At the HSE level, monoclinic Ti4Mo3 in C2/m shows a theoretical band gap of 0.00 eV.